[r2SCAN] α-Al3Y, (10-11)-oriented surface, top layer 2 Al, then Y: work function φ = 4.04 eV
[r2SCAN] Heusler GeNi2Zn, (100)-oriented surface, top layer a half layer of Ni, then ZnGe: displacement of surface nickel atoms away from the middle of the slab = -0.33 angstrom
[CCSD(T) embedded in RPA+] AlN, B migration by the interstitial mechanism, wurtzite, charge -1, unpaired electrons: 2 (remark: If the spin changes on the way, to 0 unpaired electrons, the barrier in r2SCAN could be as low as 0.70 eV; In HSE06 the form with 0 unpaired electrons is 0.08 eV lower, and its own barrier is 0.64 eV; The program warned of lost_moment; this method missed its lab check): ΔEm for migration in the (0 0 1) plane = 1.96 eV
[HSE06] Ag3O4Sb (space group #91), (100)-oriented surface, top layer Ag, then 2 O, from the bulk band edges: VBM depth below vacuum = 6.14 eV
[r2SCAN+rVV10 with HSE06 band edges] ordered Mg0.5Zn0.5Se (space group #33), native Se interstitial, at the chemical potential limit most favorable to the defect: formation energy (EF = Eg/2) = 1.72 eV
[r2SCAN] trirutile O6Ta2Zn, (001)-oriented surface, top layer a half layer of ZnO2, then Ta: mean in-plane tensile surface stress = -2.3 N/m
[r2SCAN] orthorhombic antiperovskite AsCa3N: E_hull = 0.0 meV per atom, cohesive energy of the solid = 4.08 eV/atom, crystal density = 3.26 g/cm^3
[r2SCAN] FeGeMn (space group #59), (100)-oriented surface, top layer FeGeMn, then FeGeMn: displacement of surface manganese atoms away from the middle of the slab = -0.19 angstrom, displacement of surface iron atoms away from the middle of the slab = -0.14 angstrom, displacement of surface germanium atoms away from the middle of the slab = 0.14 angstrom
[r2SCAN+rVV10] ordered HgSe0.5S0.5 (space group #156), (0001)-oriented surface, top layer Se, then Hg: work function φ = 6.40 eV
[r2SCAN+rVV10] Cu2HgS2SnTe2 (space group #5), (110)-oriented surface, top layer Hg, then Te: work function φ = 4.99 eV
[r2SCAN+rVV10 with HSE06 band edges] AgCu2TaSe4 (space group P-42m), interstitial H: (1+/0) donor level above the valence band = 0.82 eV, (1+/0) donor level below the conduction band = 1.49 eV, (0/1-) acceptor level above the valence band = 1.28 eV, (0/1-) acceptor level below the conduction band = 1.03 eV
[r2SCAN] PtAuIn2 (space group P-3m1), (10-10) surface, ending in In over PtAu: mean in-plane tensile surface stress = -0.5 N/m
[r2SCAN+rVV10] VSe2Br2 (space group P-1): single-layer thickness (outermost atoms, center to center) = 4.05 angstrom, bulk interlayer spacing = 6.49 angstrom, minimum interlayer atom–atom distance = 3.62 angstrom
[DD-RSH-CAM] F5SrY (space group #15), substitutional Mn on the Y site: (4+/2+) transition level above the valence band = 2.66 eV, (4+/2+) transition level below the conduction band = 10.52 eV, (2+/1+) double donor level above the valence band = 3.30 eV, (2+/1+) double donor level below the conduction band = 9.88 eV, (1+/0) donor level above the valence band = 3.71 eV, (1+/0) donor level below the conduction band = 9.47 eV
[r2SCAN with HSE06 band edges] Cu2InGaS4 (space group I-4), In vacancy, in the growth that favours it most (remark: further charges may be stable): defect formation energy of the -3 charge state for EF at the valence band edge = 4.80 eV
[r2SCAN] FePTi (space group #62), (100)-oriented surface, top layer Fe, then P and, on the other side, top layer Ti, then Ti: mean specific surface energy = 2.49 J/m2, isotropic part of the mean tensile surface stress = 1.2 N/m
[r2SCAN+U] O20V5W3 (space group #1), neutral vacancy on the W sublattice, lattice site 1a (0.99 0.5 0.5), μ_W at the W-rich limit: formation enthalpy = 8.58 eV
[r2SCAN] InGaZnO4 (space group P2/m), vacancy of O next to a vacancy of Zn, an ordered alloy (remark: at or just beyond a band edge in HSE06): (0/2-) transition level above the valence band = 2.20 eV
[r2SCAN] jadeite (AlNaO6Si2), (110)-oriented surface, top layer O, then AlO: specific surface energy = 0.93 J/m2
[r2SCAN+rVV10] GaHgSbTe (space group #160), (10-11)-oriented surface, top layer Hg, then Sb: work function φ = 4.02 eV
[r2SCAN+rVV10] C14H6K2O18Tb2 (space group #2), (01-1)-oriented surface, top layer H (out of HO), then a half layer of H, K, O, O (out of HO) and H (remark: 4f levels left out): ESS − EV (filled surface states) = 0.21 eV, mean in-plane tensile surface stress = 0.3 N/m
[HSE06] Rh1.5In0.5O3 (space group #167), randomly substituted solid solution: calculated energy gap = 2.65 eV
[r2SCAN with HSE06 band edges] C2Cs2Pt (space group #164), substitutional P on the C site, at the chemical potential limit most favorable to the defect: defect formation energy of the +1 charge state for EF at the valence band edge = 1.18 eV, defect formation energy of the 0 charge state for EF at the valence band edge = 2.27 eV, defect formation energy of the -1 charge state for EF at the valence band edge = 4.02 eV
[r2SCAN with HSE06 band edges] HfS2 (space group #227), native Hf interstitial, at the chemical potential limit most favorable to the defect (remark: Its formation energy is below zero at every Fermi level, so either the crystal takes up this defect in bulk, or a competing phase that would limit it isn't listed): defect formation energy of the +4 charge state for EF at the valence band edge = -5.77 eV, defect formation energy of the +3 charge state for EF at the valence band edge = -4.41 eV, defect formation energy of the +2 charge state for EF at the valence band edge = -3.01 eV, defect formation energy of the +1 charge state for EF at the valence band edge = -1.59 eV, defect formation energy of the 0 charge state for EF at the valence band edge = -0.17 eV